At the r2SCAN+rVV10 level, the reaction In-O + H2 → In-H + H-O of one molecule with one In-O bond in In2O3 in non-crystalline form (at one 2.23 Å bond picked as typical, with the attacked In bonded to 6 O, and the leaving O to 4 In at angles of 101°, 103° and 114° to the bond, with the molecule beside it, before it reacts) (remark: a learned potential made the glass; other bonds change too) shows a Bader charge of the attacked In of 1.96 e, a Bader charge of the leaving O of -1.24 e, a Bader charge of the molecule's attacking H of -0.02 e and a Bader charge of the transferred H of -0.01 e.